First-principles data

A 2D slab of ordered W0.5Mo0.5Te2 (space group C2/m) (1L) was studied in DFT-LDA, where its E_vac − E_VBM equals 5.05 eV. The Sr_Na defect in Na2PdC2 (space group P-3m1) (ε_biaxial = -1.2%, strain plane (0001) in the ordered-cell basis, doping level 1/12) was studied in GGA-PBEsol, where its unit-cell edge length a equals 4.405 angstrom, its lattice parameter c equals 5.222 angstrom, its average nearest-neighbor distance at the 3-coordinate dopant site equals 2.667 angstrom and its relative variation of the volume per atom equals -0.046 %. Within GGA-PBEsol, the (110) face of ordered Ge0.5Si0.5O2 (space group C2221) (10.0 Å thick layer) is found to have a γ_surf of 1.06 J/m^2. The neutral V_Al defect in LaYAl2O6 (space group R32) (periodic cell with 40 atoms) was studied in GGA-PBEsol, where its cell spin magnetic moment equals 3 μB and its largest on-site spin moment equals 0.347 μB. A 2D slab of GaSe was studied in GGA-PBEsol, where its E_vac − E_VBM equals 5.85 eV. The C_N defect (next to 1 Ga and 3 In) in InGa2N3 (space group P63mc) (substituted fraction x = 1/18) was studied in DFT-LDA (remark: doubtful: the moment doesn't fit the electron count, so bands are partly filled on this k-mesh), where its cell spin magnetic moment equals 0.746 μB and its largest on-site spin moment equals 0.327 μB. W substituting for Nb in A15 Nb3Al (space group Pm-3n) (1 in 24) was studied in GGA-PBEsol, where its unit-cell edge length a equals 5.132 angstrom, its average nearest-neighbor distance at the 14-coordinate dopant site equals 2.955 angstrom and its relative variation of the volume per atom equals -0.444 %. The (10-10) face of hcp Co (13.0 Å thick layer) was studied in GGA-PBE, where its net magnetization equals 1.66 Bohr magnetons per atom. Within GGA-PBEsol, the neutral Ge_i defect in ordered Si0.5Ge2.5N4 (space group Pm) (periodic cell with 28 atoms) is found to have a maximum host-atom displacement of 0.458 angstrom. The (100) face of β-NaFeO2-type ZnGeN2 (8.2 Å thick layer) was studied in DFT-LDA (remark: doubtful: it includes the strain energy of another functional's geometry), where its γ_surf equals 2.05 J/m^2. The I_Te defect in PtMoSe3Te (space group P3m1) (substituted fraction x = 1/4) was studied in r2SCAN+rVV10, where its DOS within ~0.4 eV of EF equals 0.491 states/eV per atom. The (100) face of ordered InAs0.6Sb0.4 (space group Imm2) (6.8 Å thick layer) was studied in GGA-PBE, where its γ_surf equals 0.42 J/m^2.